Simulation summary

compound & symmetry & case & theory & remark & result \\
\hline
gaseous ZnEt(SiMe3) & - & name: ethyl(trimethylsilyl)zinc & binary-encounter-Bethe (BEB) theory on Hartree-Fock orbitals with an ωB97M-V threshold & this method missed its lab check & peak total electron-impact ionization cross section 21.0 Å² \\
Si(111) terminated with one F per outermost Si atom & - & etch step (*Si)3Si• + PF5(g) → (*Si)3SiF + PF4(g) (the dangling bond taking F from PF5), 1.15 nm^2 surface supercell & r2SCAN+rVV10 & this method missed its lab check on barriers; a structure isn't fully relaxed; semilocal DFT tends to lower or remove radicals' barriers & transition-state energy (relative to the separated reactants) 0.55 eV \\
interstitial Hf in a-SiN:H with 20 at.% H & - & charge state 0, averaged over the lowest-energy site in each cell & r²SCAN & not checked against measurements; the glass is a bond-switching model; the glass settled further in some cells & solution energy (against bulk Hf) -0.91 eV; solution energy (against a free Hf atom) -7.27 eV \\
orthorhombic antipolar Hf$_{0.5}$Zr$_{0.5}$O$_{2}$ (space group No. 61, Pbca) containing gallium on 12.5% of its cation sites and charge-balancing oxygen vacancies on 3.12% of its O sites & - & on a (111) polar-phase template at +2% epitaxial strain, in its own energetically favored orientation, one Hf$_{14}$Zr$_{14}$Ga$_{4}$O$_{62}$ quasirandom configuration & r²SCAN & not checked against measurements & shortest edge of the pseudocubic cell 5.052 Å; middle edge of the pseudocubic cell 5.105 Å; longest edge of the pseudocubic cell 5.281 Å \\
amorphous InGaZnO_x (In/Ga/Zn molar ratio 1/4/1) & - & O atom (bonded to 1 In, 1 Ga and 2 Zn at 1.81 to 2.27 Å), defect-free quenched configuration #4 & HSE06 on r2SCAN geometries & such values missed their lab check; a learned potential made the glass & quadrupole coupling C_Q of ¹⁷O 3.95 MHz \\
Si–Ge bond cleavage in Si(GeH$_{3}$)(OH)F-GeH$_{3}$ (a cluster model of SiGe) by HF in aqueous solution & - & associative attack at 1 molar etchant, with 3 more water molecules included explicitly & LC-ωPBE-D3(BJ)/SMD//B3LYP-D4 & this method missed its lab check; ωB97M-V's barriers for Ge and SiGe are far above those from measured etch rates & Gibbs energy barrier at 25 °C (largest rise from the reactants or any minimum reached first) 79.7 kJ/mol; log10 of the Eyring rate per bond in s⁻¹ (25 °C, 1 mol/L of etchant) -1.2 \\
α-cristobalite SiO2(101) with 2.4 OSiMe3 and 2.4 OH per nm² & - & reaction O-H* + InMe3 → O-InMe2* + CH4 (first ligand exchange), 1.63 nm² cell & HSE06-D3(BJ)//r2SCAN+rVV10 & - & computed gap of the thin slab with its surface states (before the step) 6.71 eV; highest occupied level of the slab (before the step, relative to vacuum) -7.53 eV; lowest unoccupied level of the slab (before the step, relative to vacuum) -0.82 eV; computed gap of the thin slab with its surface states (at the transition state) 5.75 eV; computed gap of the thin slab with its surface states (after the step, with any gaseous product gone) 5.88 eV; highest occupied level of the slab (after the step, with any gaseous product gone, relative to vacuum) -6.78 eV \\
amorphous InGaZnO_x (In/Ga/Zn molar ratio 10/1/1) & - & O atom (bonded to 2 In, 1 Ga and 1 Zn; 3.17 Å from the defect) at interstitial H (charge -1; as H on metal; nearest metals Zn at 1.9 Å, Ga at 2.0 Å, In at 2.1 Å, In at 3.1 Å and In at 3.1 Å) & r²SCAN & not checked against measurements; a learned potential made the glass; usually not the lowest form at this charge; without the cell's charged background, about 0.2 eV higher per unit of positive charge; with the core hole its sign may differ & initial-state O 1s binding-energy shift (relative to its element's mean in the defect-free film) 0.64 eV; initial-state O 1s binding-energy shift (relative to the same atom without the defect) 0.09 eV \\
diffusion of the interstitial H along the coincidence interface of NiAl(110) with two sheets of graphene & - & 9:20 surface unit cell match, twist angle 30°, graphene strain 0.8% and -1.2% & RPBE+D4 & the same calculation in r2SCAN missed its lab check; an idealized interface & segregation energy from the same defect in bulk NiAl (negative if bound) -1.04 eV \\
Al(CH$_{3}$CH(CH$_{2}$)CH$_{3}$)3* + CuCl* → Al(CH$_{3}$CH(CH$_{2}$)CH$_{3}$)3Cl* + Cu* on the Al/Cu-terminated (101) surface of θ-CuAl$_{2}$ & - & - & optB88-vdW//rev-vdW-DF2 & this method puts whole depositions too far uphill & reaction energy (each species adsorbed separately) -0.02 eV \\
single silver adatom at an A-type step, with its square microfacet, on Zn(0001) & - & - & transition-state theory on PBEsol with r2SCAN+rVV10's prefactor & the same calculation in r2SCAN+rVV10 missed its lab check on barriers & rate per path of hopping along the step's foot (25 °C) 1e+08 s⁻¹; rate per path of hopping along the step's foot (100 °C) 7.6e+08 s⁻¹; rate per path of hopping along the step's foot (250 °C) 7.4e+09 s⁻¹; rate per path of hopping along the step's foot (400 °C) 2.6e+10 s⁻¹ \\
zinc-blende InP & F-43m & C on P's site next to C on P's site, charge +2, Cs symmetry, atom: the other of the defect's two C, with 1 C and 1 In as neighbours & r²SCAN & - & single-atom (Einstein) wavenumber (stiffest axis, with all other atoms held) 1342 cm-1; single-atom (Einstein) wavenumber (middle axis, with all other atoms held) 231 cm-1; single-atom (Einstein) wavenumber (softest axis, with all other atoms held) 197 cm-1 \\
α-aluminium oxide & R$\bar{3}$c, #167 & defect pair of an yttrium substitutional on aluminum and an yttrium substitutional on aluminum (Y$_\text{Al}$–Y$_\text{Al}$), charge -1, spin 1/2, about C1 symmetry, nucleus: O with 4 Al at 1.91 to 2.06 Å, 3.05 Å from the atom with the most spin & r2SCAN on HSE06 geometries & in a test radical the isotropic part was over 25% off the all-electron value & isotropic ¹⁷O hyperfine coupling a -20.6 MHz; axial ¹⁷O hyperfine coupling b (A∥ = a + 2b) -0.88 MHz \\
the gas-phase oxidative addition IrCl(CO)2 + CH4 → IrH(CH3)Cl(CO)2 & - & - & transition-state theory with Eckart tunneling on CCSD(T)//ωB97X-D3(BJ) & the same calculation in ωB97M-V missed its lab check on rates; may be far slower at low pressure; its basis overbinds saddles with such heavy atoms, so the barrier is probably too low & log10 of the rate constant in cm³ molecule⁻¹ s⁻¹ (100 °C, high-pressure limit) -18.2; log10 of the rate constant in cm³ molecule⁻¹ s⁻¹ (200 °C, high-pressure limit) -17.1; log10 of the rate constant in cm³ molecule⁻¹ s⁻¹ (300 °C, high-pressure limit) -16.3; log10 of the rate constant in cm³ molecule⁻¹ s⁻¹ (400 °C, high-pressure limit) -15.7 \\
bare Ge(001)-2×1 & - & band of the antisymmetric C-H stretch of CH3 bonded to Si (2 modes per cell) at the reacting site after the step SiH3CH3(g) → SiH2CH3* + H* (at the two atoms of one dimer (bare Ge and bare Ge)), supercell cross-section 2.6 nm² & GGA-PBEsol & the product may have lower forms & mean length of the stretching bonds 1.103 Å \\
niobium(IV) carbide & Fm$\bar{3}$m, #225 & vanadium diffusing by the vacancy mechanism, replacing niobium, with a niobium-site vacancy as its partner & optB86b-vdW on r2SCAN geometries & not checked against measurements & solute-vacancy binding energy (positive if they attract) 0.04 eV \\
amorphous GaZnO_x (Ga/Zn = 1/2) & - & O atom (bonded to 1 Ga and 3 Zn; 3.42 Å from the defect) at an O vacancy (charge 0; the missing O was bonded to 1 Ga and 2 Zn; nearest metals Ga at 1.5 Å, Zn at 1.5 Å, Zn at 2.1 Å, Ga at 3.2 Å and Zn at 3.4 Å) & HSE06 on r2SCAN geometries & such values missed their lab check; a learned potential made the glass & quadrupole coupling C_Q of ¹⁷O 1.44 MHz \\
Ga$_{2}$O$_{3}$ (amorphous) & - & O atom (bonded to 3 Ga; 2.36 Å from the defect) at an O vacancy holding one H (charge -1; as H on metal; the missing O was bonded to 3 Ga; nearest metals Ga at 1.4 Å, Ga at 1.7 Å, Ga at 2.1 Å, Ga at 3.1 Å and Ga at 3.5 Å) & r²SCAN & such values missed their lab check; a learned potential made the glass; metals trap two of the electrons & quadrupole coupling C_Q of ¹⁷O 5.48 MHz; field-gradient asymmetry η 0.23 \\
amorphous InGaZnO_x (In/Ga/Zn molar ratio 5/1/6) & - & O atom (neighbours Zn at 1.96 Å (which has 4 O), Zn at 2.13 Å (4 O), In at 2.17 Å (5 O), In at 2.30 Å (4 O); 2.91 Å from the defect) at an O vacancy with one H 2.4 Å away (charge 0; as H on metal; the missing O was bonded to 2 In and 2 Zn; the metals nearest to the vacant site are In at 1.8 Å, In at 2.0 Å, In at 2.5 Å, Zn at 2.5 Å and Zn at 2.8 Å) & LAK on r2SCAN geometries & not checked against measurements; a learned potential made the glass; it may ionize in a larger cell; this form is never the stable one in HSE06 & isotropic ¹⁷O hyperfine coupling -61.3 MHz; principal ¹⁷O hyperfine value (smallest in size) -51.8 MHz; principal ¹⁷O hyperfine value (middle in size) -52.2 MHz; principal ¹⁷O hyperfine value (largest in size) -79.9 MHz \\
Σ5 (210)[001] symmetric tilt GB in CsCl-type RuAl with P on Al sites & - & segregant areal density 0.84 nm^-2 & r²SCAN & not checked against measurements & segregation energy from the same sort of site in bulk RuAl (negative if bound) (most stable site) -0.84 eV \\
4H-carborundum & P6$_{3}$mc, #186 & defect pair of an arsenic substitutional on silicon and a silicon-site vacancy (As$_\text{Si}$–V$_\text{Si}$), hexagonal and quasi-cubic Si sites, net spin 2 μB at charge +1 and 3 μB at charge 0, metastable configuration at charge +1 & HSE & the same atoms are lower as another defect; may be a broken-symmetry spin state; the spin is unsure; such energies were too low in their lab check & vertical emission energy if radiative (electron capture at charge +1) 2.13 eV; vertical photoionization energy (electron release from charge 0) 2.66 eV; vertical emission energy if radiative (hole capture at charge 0) 0.48 eV; vertical photoionization energy (hole release from charge +1) 1.01 eV \\
aluminium nitride & - & nitrogen self-interstitial (N$_\text{i}$), total spin moment of 0 μB in the +3 charge state and 1 μB in the +2 charge state & HISS & the carrier changes its orbital on the way; such barriers missed their lab check, and real ones can be far lower & classical capture barrier from the configuration-coordinate curves (hole capture at charge +2) 0.34 eV; Marcus capture barrier (hole capture at charge +2) 0.22 eV \\
indium substituting for hafnium near the interface of amorphous HfO$_{2}$ on amorphous InGaZn$_{4}$O$_{7}$ & - & distance to interface 2 = 0.6 Å, in a-HfO$_{2}$, O coordination number 7 & HSE & one site in one model & net spin moment (charge state +1) 0.00 μB; length of the In atom's shortest bond, to O (charge state +1) 2.081 Å; intrinsic atomic orbital (IAO) charge of the In atom (charge state +1) 1.14 e \\
hydroxylated monoclinic HfO2(-111), with 2.3 terminal OH and 2.3 bridging OH per nm² & - & surface O atom (bonded to Hf, and to Ti of the adsorbate; accepting an H bond from O; level with the adsorbate-free surface's top heavy atom) beside the adsorbed product of the step O-Ti(OiPr)3* + H2O → O-Ti(OH)(OiPr)2* + iPrOH (earlier: Ti(OiPr)4 binds at O-H and loses OiPr as iPrOH), coverage 0.76 per nm² & PBEsol ΔSCF on r2SCAN+rVV10 geometries & its lab check passed, but had no case like this; the product may have lower forms & core-level O 1s binding energy (from the vacuum level of the adsorbate-free surface, calibrated to one measured line) 535.27 eV; core-level O 1s binding-energy shift (relative to the substrate's own line) -0.08 eV \\
low-density a-InGaZnO$_{4}$ model with ρ = 5.53 g·cm⁻³ & - & O atom (neighbours In at 2.04 Å (which has 4 O), In at 2.13 Å (5 O), In at 2.16 Å (6 O)), melt-quench model no. 7, without defects, 1 eV smearing, energy calibration from the experimental ZnO peak position & LAK with a full core hole on r2SCAN geometries & such values missed their lab check; a learned potential made the glass & onset of the O K-edge absorption (where the cross-section reaches 0.25 Mb) 530.48 eV; centroid of the O K-edge absorption (over 528 to 548 eV) 538.31 eV; peak energy of the O K-edge absorption (1st of 6 peaks) 531.9 eV; peak energy of the O K-edge absorption (2nd of 6 peaks) 534.1 eV; peak energy of the O K-edge absorption (3rd of 6 peaks) 536.1 eV; peak energy of the O K-edge absorption (4th of 6 peaks) 539.2 eV \\
gallium(III) nitride & - & defect pair of an aluminum substitutional on gallium and a fluorine substitutional on nitrogen (Al$_\text{Ga}$–F$_\text{N}$), charge +1, spin 1/2, about Cs symmetry, nucleus: N with 4 Ga at 1.91 to 1.97 Å, 3.75 Å from the atom with the most spin, mean of 2 alike & DD-PBE0 on HSE06 geometries & this charge is never the stable one & isotropic ¹⁴N hyperfine coupling a 11.0 MHz; axial ¹⁴N hyperfine coupling b (A∥ = a + 2b) 1.16 MHz; quadrupole coupling eQVzz/h of ¹⁴N 0.51 MHz; net spin on the atom (in its Voronoi cell) 0.027 electrons \\
tantalum mononitride & P$\bar{6}$m2, #187 & antimony diffusing by the vacancy mechanism, replacing nitrogen, with a nitrogen-site vacancy as its partner & optB86b-vdW on r2SCAN geometries & not checked against measurements; a structure wasn't relaxed in its final electronic state; activation energies built on it missed their lab check & migration barrier (within the (001) plane) 4.39 eV; upper bound on the migration barrier (in all three dimensions) 6.36 eV; top of the highest hop in which the guest moves (above the lowest guest-vacancy pair) 4.39 eV \\
bare rutile SnO2(110) & - & surface O atom (bonded to H and 2 Sn; level with the adsorbate-free surface's top heavy atom) beside reacted acetylacetone (enol) (split into C5H7O2 (on Sn) and H (on O)), coverage 0.78 per nm² & PBEsol ΔSCF on r2SCAN+rVV10 geometries & its lab check passed, but had no case like this; other products may be lower & core-level O 1s binding energy (from the vacuum level of the adsorbate-free surface, calibrated to one measured line) 538.36 eV; core-level O 1s binding-energy shift (relative to the substrate's own line) 1.53 eV \\
an extra Sn atom in amorphous W64B20N16 & - & relaxed from the largest voids, mean over sites & r²SCAN & not checked against measurements; a learned potential made the glass; an estimate, as the glass settled further at some sites & solution energy (against bulk Sn) 1.82 eV \\
amorphous InGaO_x (In/Ga = 1/2) & - & O atom (bonded to 1 In and 2 Ga at 1.88 to 2.15 Å), defect-free quenched configuration #3 & HSE06 on r2SCAN geometries & such values missed their lab check; a learned potential made the glass; the sign means little, as η is near 1 & quadrupole coupling C_Q of ¹⁷O 5.25 MHz \\
a free-standing (111) film of 5 cation layers cut from cubic (fluorite, Fm-3m) CeO2 & - & with 3 NH3 taken up on each face per 51 Å² cell & r2SCAN+rVV10 & not checked against measurements & mean cation Bader charge in cation layer 1 (counted from the surface, mean of both faces) 2.37 e; mean cation Bader charge in cation layer 2 (counted from the surface, mean of both faces) 2.39 e; mean cation Bader charge in cation layer 3 (counted from the surface, mean of both faces) 2.39 e \\
the transition state of the gas-phase protolysis NbCp(CO)4 + HCOOH → Nb(HCOO)(CO)4 + CpH & - & singlet path & ωB97X-D3(BJ) & - & Nb-C distance (breaking bond) 2.50 Å; Nb-C Mayer bond order (breaking bond) 1.02; H-O distance (breaking bond) 1.29 Å; H-O Mayer bond order (breaking bond) 0.38; Nb-O distance (forming bond) 2.35 Å; Nb-O Mayer bond order (forming bond) 0.35 \\